DFT results

Within RPBE//rev-vdW-DF2, the reaction SiH2Cl2* → SiH2Cl* + Cl* on Si-terminated IrSi(011) (axes b < a < c) precovered with 4.4 PF3 per nm² (surface cell area 1.57 nm²) (remark: not checked against measurements) is found to have a reaction energy E_rxn, non-interacting separate adsorbates of 0.71 eV.

Within rev-vdW-DF2, the dissociation of adsorbed Ni(CH₂CHCH₂) into adsorbed Ni and adsorbed CH₂CHCH₂ on the Al-terminated NiAl(100) surface (remark: this method puts whole depositions too far uphill) is found to have a reaction energy E_rxn, non-interacting separate adsorbates of -0.05 eV.

Within rev-vdW-DF2, HfHNCl(ads) → HfHCl(ads) + N(ads) on HfN(100) (Hf/N termination) (remark: this method puts whole depositions too far uphill) is found to have a reaction energy E_rxn, non-interacting separate adsorbates of 2.58 eV.

Within optB88-vdW//rev-vdW-DF2, the elementary step cyclo[CH(SiH₃)CHCHCHCH]* → (Cp)* + SiH₃* on Mo/Si-terminated (110) tetragonal MoSi₂ (remark: not checked against measurements) is found to have a reaction energy E_rxn, non-interacting separate adsorbates of 0.25 eV.

the dissociation of adsorbed CH₂CH into adsorbed C₂H₂ and H on Al/Rh-terminated RhAl(110) with 15.8 preadsorbed Al atoms per nm² (surface cell area 1.01 nm²) was studied in RPBE//rev-vdW-DF2 (remark: not checked against measurements; the surface itself rearranges), where its reaction energy E_rxn, non-interacting separate adsorbates equals 0.54 eV.

the reaction N2H4* → 2 NH2* on Ru(0001) precovered with 1.3 dmbd per nm² (1.59 nm² cell, dmbd: 2,3-dimethylbutadiene) was studied in rev-vdW-DF2 (remark: not checked against measurements), where its reaction energy E_rxn, non-interacting separate adsorbates equals -1.64 eV.

the bond scission of adsorbed N₂H₄ that gives NH₂NH* and H* on iridium (100) was studied in RPBE//rev-vdW-DF2 (remark: not checked against measurements), where its reaction energy E_rxn, non-interacting separate adsorbates equals -0.25 eV.

the reaction Al(N(CH3)2)(iPr-amd)* → Al(N(CH3)2)* + iPr-amd* on Al/Cu-terminated θ-CuAl2(101) (iPr-amd: N,N'-diisopropylacetamidinate) was studied in optB88-vdW//rev-vdW-DF2 (remark: this method puts whole depositions too far uphill), where its reaction energy E_rxn, non-interacting separate adsorbates equals 0.71 eV.

Within RPBE//rev-vdW-DF2, loss of one H atom from adsorbed CHC to the surface, forming C2* and H*, on Al-terminated Ni₂Al₃(101̄1) (remark: not checked against measurements) is found to have a reaction energy E_rxn, non-interacting separate adsorbates of 0.44 eV.

Within r2SCAN+rVV10//rev-vdW-DF2, c-[C(CHO)CHCHCHCH]* + O* → c-[C(CO)CHCHCHCH]* + OH* on Rh(100) (remark: not checked against measurements) is found to have a reaction energy E_rxn, non-interacting separate adsorbates of 0.11 eV.

the reaction Ru(Cp)* → Ru(cyclo[CCHCHCHCH])* + H* on Al/Ru-terminated RuAl(110) was studied in r2SCAN+rVV10//rev-vdW-DF2 (remark: this method puts whole depositions too far uphill; an adsorbate's ring lies on the surface, and has nearly left its metal; the slab's lower magnetic state isn't used), where its reaction energy E_rxn, non-interacting separate adsorbates equals -0.17 eV.

Within HSE06-D3(BJ)//r2SCAN+rVV10, the etch step (*Ge)GeF3 + F(g) → *Ge• + GeF4(g) (F• breaking the last Ge-Ge back bond) on Ge(111) with one H bonded to every outermost Ge atom (1.25 nm² surface cell) (remark: not checked against measurements; its electronic state is in doubt) is found to have a ΔEr from isolated reactants to desorbed products of -1.88 eV.

The reaction AsH2* + H* → AsH* + H2(g) (elimination from an adsorbed fragment; the group's H leaves with the other site's H, and its As atom bonds to that site) at two bonded surface atoms (In-AsH2 and P-H) on otherwise adsorbate-free InP(110) surface (1.47 nm² surface cell) was studied in ωB97M-V//r2SCAN+rVV10 (remark: not checked against measurements; the surface rearranged as it relaxed), where its energy change of reaction, final state = separated products equals 1.11 eV, its reaction energy to the adsorbed products, before desorption equals 1.06 eV and its E_des of the gaseous product equals 0.05 eV.

Within rev-vdW-DF2, breakdown of CH₂CN already adsorbed on Ni/Si-terminated NiSi(111) into CH₂* and CN* (remark: not checked against measurements) is found to have a reaction energy E_rxn, non-interacting separate adsorbates of 0.36 eV.

the reaction Ti(CH3)2Cp2* → Ti(cyclo[CCHCHCHCH])(CH3)2(Cp)* + H* on Si/Ti-terminated C54-TiSi2(131) (axes a < b < c) was studied in optB88-vdW//rev-vdW-DF2 (remark: this method puts whole depositions too far uphill; an adsorbate's ring lies on the surface, and has nearly left its metal), where its reaction energy E_rxn, non-interacting separate adsorbates equals -0.01 eV.

the reaction ZrCp2Cl2* + AlH2* → ZrCp2Cl* + AlH2Cl* on Al-terminated D023-ZrAl3(110) was studied in r2SCAN+rVV10//rev-vdW-DF2 (remark: this method puts whole depositions too far uphill), where its reaction energy E_rxn, non-interacting separate adsorbates equals -0.69 eV.